Calculated properties

Compound  Symmetry  Case  Method  Remark  Result
zinc-blende indium(III) phosphide  -  P_In–O_P complex, charge +1, C3v symmetry, local vibrational mode: the 2nd highest of 7 found about its light atoms, 2-fold degenerate  PBEsol at r²SCAN's lattice  further local modes may be missing  harmonic wavenumber (64-site cell, one k-point) 376 cm-1
clean rutile SnO2(110)  -  ordered monolayer of the carboxylic acid C19H38O2 (R-COOH → RCOO* + H*, R = octadecyl, H* on a surface anion)  rev-vdW-DF2  this kind of calculation missed its lab check; sensitive to the slab's thickness; at one density or more, not every molecule is bonded to the surface; at one density or more, protons moved, so the layer isn't quite the equation's product  packing density with the lowest energy per molecule (out of 2.33, 3.11 and 4.66) 2.33 molecules/nm²
reaction Ir(C2H4)2(acac)(g) + 7 O3(g) → Ir(s) + 9 CO(g) + 15/2 H2(g) + 7 O2(g)  -  acac: acetylacetonate  ωB97M(2) with measured sublimation enthalpies  the same calculation in ωB97M-V missed its lab check  reaction enthalpy at 298 K -19.80 eV
monoclinic zirconium dioxide  P2_1/c, monoclinic  Os_Zr, charge -1, spin 1/2, about C1 symmetry, nucleus: O with 3 Zr at 2.09 to 2.15 Å, 2.74 Å from the atom with the most spin  HSE  -  net p spin on the atom (in its PAW sphere) 0.028 electrons
interstitial sulfur impurity just beneath the (111) face of molybdenum  -  1.9 S atoms/nm², lowest-energy site 2.15–4.3 Å below the surface  BEEF-vdW on rescaled rev-vdW-DF2 geometries  the same calculation in rev-vdW-DF2 missed its lab check on pure metals; metastable, as a structure with a displaced host atom lies over 1 eV lower  absorption energy (S taken from gaseous H2S minus H2, negative if exothermic) 3.38 eV; energy relative to S on the surface 5.96 eV
a-Ga2O3  -  O atom (bonded to 3 Ga; 3.35 Å from the defect) at interstitial H (charge +1; as a hydroxyl; nearest metals Ga at 2.4 Å, Ga at 2.5 Å, Ga at 2.5 Å, Ga at 2.6 Å and Ga at 3.0 Å)  LAK on r²SCAN geometries  such values missed their lab check; a learned potential made the glass  quadrupole coupling C_Q of ¹⁷O 5.94 MHz
Hf0.5Zr0.5O2 (polar orthorhombic, No. 29) doped with La and W on 6.25% and 3.12% of the cation sites respectively  -  zero external stress, single Zr15Hf14La2WO64 SQS cell, concerted ferroelectric switching by O migration across the cation layers via Pbcm  r²SCAN+rVV10  not checked against measurements  switching barrier 139.1 meV per formula unit; energy of the reversed state relative to the start, with the dopants left in place 3.8 meV per formula unit; spontaneous polarization (half the charge switched along c) 67.6 μC/cm²
Ga3AlP4  P-43m, cubic  W_i, atomically ordered alloy  DD-RSH-CAM  a lower state may be missing; this method missed its lab check on levels  zero phonon line (hole capture at charge 0) 1.23 eV; relaxation energy (hole capture at charge 0) 0.14 eV; mean phonon energy (hole capture at charge 0) 35 meV; lower bound on the Huang Rhys factor (hole capture at charge 0) 4.1; classical barrier to nonradiative capture (hole capture at charge 0) 2.07 eV; emission peak if radiative (hole capture at charge 0) 1.09 eV
the reaction Cu(dmap)2* → Cu(dmap)* + dmap* on Al-terminated θ-CuAl2(001) precovered with 2.7 C2H5 per nm²  -  1.83 nm² cell, dmap: 1-dimethylamino-2-propoxide  harmonic transition-state theory on rev-vdW-DF2  this method missed its lab check on clean surfaces' barriers; the saddle has no imaginary mode on a rigid slab; the surface itself rearranges; may be too fast, as any rise to the separated fragments isn't counted  log10 of the reaction probability per collision from the gas (300 °C, if the layer doesn't block it) 0.0
CH3CCH3 adsorbed on Al/Cu-terminated η2-CuAl (001) (b < c < a axis convention)  -  -  rev-vdW-DF2  this method missed its lab check  formation energy (against CH4(g) and H2(g)) 2.07 eV
saddle point for breaking the W-O bond of the WO2(OH)-OWO2OH cluster (WO3 model) by the OH⁻ anion in water  -  4 further explicit waters, etchant at 1 mol/L, hydrolysis; at this point: W-O breaks  ωB97M-V/SMD//B3LYP-D4  -  W-O Wiberg bond order (bond to the leaving group) 0.09; intrinsic atomic orbital charge on the leaving O -0.75 e
amorphous ternary oxide containing gallium and zinc in a mole ratio of 2 to 1  -  O atom (bonded to 1 Ga and 2 Zn at 1.82 to 1.95 Å), non-defective cell, melt-quench realization 8  LAK on r²SCAN geometries  such values missed their lab check; a learned potential made the glass  quadrupole coupling C_Q of ¹⁷O 4.49 MHz
amorphous phase of In-Ga-Zn-O with 5:1:6 cation stoichiometry  -  O atom (of those within 4 Å) whose 1s level changes most at an O vacancy (charge 0)  LAK on r²SCAN geometries  such values missed their lab check; a learned potential made the glass; some sites may ionize in a larger cell; some sites include a lasting rearrangement of the glass  size of the quadrupole coupling C_Q of ¹⁷O (mean over 26 sites) 2.77 MHz; size of the quadrupole coupling C_Q of ¹⁷O (lowest of 26 sites) 0.77 MHz; size of the quadrupole coupling C_Q of ¹⁷O (highest of 26 sites) 5.68 MHz; scatter (1σ) of the size of the quadrupole coupling C_Q of ¹⁷O (over 26 sites) 1.22 MHz; size of the quadrupole coupling C_Q of ¹⁷O (mean over the 3 sites where it's bonded to 1 Ga and 3 Zn) 1.95 MHz; size of the quadrupole coupling C_Q of ¹⁷O (mean over the 3 sites where it's bonded to 2 In, 1 Ga and 1 Zn) 2.23 MHz
ligand-exchange pathway from WOF4 + SiCl4 to WOClF3 + SiCl3F in the gas phase  -  -  CCSD(T)//ωB97X-D3(BJ)  not checked against measurements  reaction enthalpy at 298 K -31.2 kJ/mol
amorphous In-Zn oxide (In:Zn = 5:1)  -  O atom (bonded to 4 In; 3.08 Å from the defect) at an O vacancy holding two H (charge +2; as one H on metal and a hydroxyl; the missing O was bonded to 2 In and 1 Zn; nearest metals Zn at 1.9 Å, In at 2.3 Å, In at 2.5 Å, Zn at 2.7 Å and In at 3.4 Å)  r²SCAN  not checked against measurements; a learned potential made the glass; without the cell's charged background, about 0.2 eV higher per unit of positive charge; with the core hole its sign may differ  initial-state O 1s binding-energy shift (relative to its element's mean in the defect-free film) 0.01 eV; initial-state O 1s binding-energy shift (relative to the same atom without the defect) 0.04 eV
single Al adatom on 1.5% biaxially tensile-strained Cu(110)  -  -  RPBE  not checked against measurements  hopping diffusion barrier in the easiest direction 0.191 eV; hopping diffusion barrier in the second easiest direction 0.971 eV; barrier for exchange with a surface atom 0.174 eV